Computed values

formula  symmetry  system  method  remark  result
Zr₃NbC₄  R-3m, No. 166  (11-20)-oriented surface, 4.9 Å film  DFT (LDA)  -  N(E) within ~0.2 eV of EF 0.468 states/eV per atom
NbMo2  P-3m1  (10-10) surface, 15.5 Å film  WC  -  N(E) within ~0.2 eV of EF 0.726 states/eV per atom
Ti3Nb  I4/mmm  (100) surface, 3.9 Å film  DFT-PBEsol  -  N(E) within ~0.2 eV of EF 1.482 states/eV per atom
VWCN  R3m  (11-20) surface, 9.0 Å film  DFT-PBE  -  N(E) within ~0.2 eV of EF 0.565 states/eV per atom
Cr  -  (111) film, about 7 Å thick, with Mn for the outermost Cr  DFT-PBEsol  doubtful  N(E) within ~0.2 eV of EF 0.895 states/eV per atom; spin polarization ratio near the Fermi energy 9.45 %; max. atomic spin moment ms 2.843 μB
MnFe₂Co₂  C2/m, No. 12  (001)-oriented surface, 4.5 Å film  DFT-PBE  -  N(E) within ~0.2 eV of EF 1.153 states/eV per atom; spin polarization ratio near the Fermi energy -19.53 %; max. atomic spin moment ms 2.772 μB
Fe₂CoAl  P4/mmm, No. 123  (110)-oriented surface, 7.7 Å film  BLYP  -  N(E) within ~0.2 eV of EF 0.972 states/eV per atom; spin polarization ratio near the Fermi energy -60.50 %; max. atomic spin moment ms 2.421 μB
TaVH  Fdd2  (010) surface, 6.8 Å film  DFT-PBE  -  N(E) within ~0.2 eV of EF 0.781 states/eV per atom
CuSnO₂  P4mm, No. 99  freestanding sheet, 2 layers  rev-vdW-DF2  doubtful  N(E) within ~0.2 eV of EF 0.280 states/eV per atom
nickel monoaluminide  -  film with its surfaces parallel to the (001) planes, about 10 Å thick (on the ordered crystal's own axes), with Sn for the outermost Al  DFT-r2SCAN  -  N(E) within ~0.2 eV of EF 0.503 states/eV per atom
marcasite-type nickel diantimonide  -  (010)-oriented surface, 9.4 Å film  DFT-PBEsol  -  N(E) within ~0.2 eV of EF 0.515 states/eV per atom
CoNiAl₂  P2₁, No. 4  (001)-oriented surface, 13.7 Å film  DFT-r2SCAN  -  N(E) within ~0.2 eV of EF 0.630 states/eV per atom
face-centered cubic palladium  -  (001)-oriented surface, 3.9 Å film  DFT-PBE  -  N(E) within ~0.2 eV of EF 2.069 states/eV per atom
B27 titanium monosilicide  -  (100)-oriented surface, 13.1 Å film  DFT-PBE  -  N(E) within ~0.2 eV of EF 0.557 states/eV per atom
TiTaNbC₃  I4mm, No. 107  (110)-oriented surface, 4.4 Å film  DFT-PBEsol  -  N(E) within ~0.2 eV of EF 0.404 states/eV per atom
ScAg2Al  Fm-3m  (110) surface, 9.2 Å film  DFT-PBEsol  -  N(E) within ~0.2 eV of EF 0.543 states/eV per atom
SnSTe  P3m1  sheet, 5 layers  rev-vdW-DF2  -  N(E) within ~0.2 eV of EF 0.383 states/eV per atom
black arsenic  -  -  PBEsol+D3(BJ)  -  N(E) within ~0.2 eV of EF 0.092 states/eV per atom
orthorhombic tungsten diphosphide  -  (010)-oriented surface, 11.1 Å film  DFT-PBE  -  N(E) within ~0.2 eV of EF 0.371 states/eV per atom
iron platinum  -  film with its surfaces parallel to the (110) planes, about 8 Å thick, with Ni for the outermost Fe  vdW-DF-cx  -  N(E) within ~0.2 eV of EF 0.863 states/eV per atom; spin polarization ratio near the Fermi energy -24.77 %; max. atomic spin moment ms 3.069 μB
CaGa₂  -  film with its surfaces parallel to the (10-10) planes, about 8 Å thick, with Al for the outermost Ga  DFT-r2SCAN  doubtful  N(E) within ~0.2 eV of EF 0.623 states/eV per atom
tungsten carbide  Cmcm, No. 63  (001)-oriented surface, 8.9 Å film  DFT-r2SCAN  -  N(E) within ~0.2 eV of EF 0.527 states/eV per atom
ordered Mg₀.₇₅Cd₀.₂₅  Pm-3m, No. 221  -  DFT-r2SCAN  -  N(E) within ~0.2 eV of EF 0.361 states/eV per atom; ⟨vF⟩ 10.96 10⁵ m/s
TiNbCN  R3m, No. 160  (11-20)-oriented surface, 6.2 Å film  DFT-PBE  -  N(E) within ~0.2 eV of EF 0.450 states/eV per atom